Calculated properties

Q: What does hybrid DFT (HSE06) give for orthorhombic WO2F2 (Pmc21)?
A: The calculated band gap is 3.79 eV.

Task: estimate the hybrid DFT (HSE06) result for Rb2HgBr3Cl (Cm) (on the lattice of K2HgBr3Cl).
Answer: calculated band gap 3.19 eV

Q: What does B3PW91 give for orthorhombic CdZn3S2Se2 (Cmm2)?
A: The calculated band gap is 2.63 eV.

Q: What does DFT (r2SCAN) give for monoclinic In4As2NP (Cm) (under uniaxial strain of +2% in the [001] direction)?
A: The calculated band gap is 0.00 eV.

Task: estimate the hybrid DFT (HSE06) result for orthorhombic Zn5S2Te3 (Imm2).
Answer: calculated band gap 1.82 eV

Task: estimate the rMS-RPBEl result for orthorhombic Ta2ZrMoP4 (Pmm2) (using the Ta2NbMoP4 cell parameters).
Answer: calculated band gap 0.00 eV

Task: estimate the DFT (r2SCAN) result for monoclinic Ba2AuIn3 (Cm) (biaxial ε∥ = -1.5%, (001) plane).
Answer: calculated band gap 0.00 eV

Task: estimate the hybrid DFT (HSE06) result for orthorhombic SrPtO3 (Imma) (biaxial ε∥ = -1%, (100) plane).
Answer: calculated band gap 1.36 eV

Task: estimate the evGW@r²SCAN result for PtGeS (P213).
Answer: calculated band gap 1.83 eV

Q: What does PBE0 give for 3R-MoS2 (R3m)?
A: The calculated band gap is 2.28 eV.

Task: estimate the DD-r²SCANH result for monoclinic Na3LiZr2Se6 (C2/m).
Answer: calculated band gap 2.47 eV

Task: estimate the v2-sregTM result for trigonal MoSeTe (P3m1).
Answer: calculated band gap 0.00 eV

Task: estimate the WC result for tetragonal PdCuSn4 (P4/mmm).
Answer: calculated band gap 0.00 eV

Task: estimate the hybrid DFT (HSE06) result for orthorhombic GaAl7N8 (Cmmm) (under biaxial strain of +2% in the (001) plane, other dimensions fixed).
Answer: calculated band gap 4.38 eV

Task: estimate the hybrid DFT (HSE06) result for trigonal Ge2IBr3 (P-3m1).
Answer: calculated band gap 2.70 eV

Task: estimate the rVV10 result for Ti3WSSe7 (Pm).
Answer: calculated band gap 0.00 eV